{"compound": "orthorhombic Ba4Ag3Mn2O4Se4", "space_group": "Ibam", "system": "(010) surface", "method": "DFT-r2SCAN", "surface energy [J m-2]": 0.55}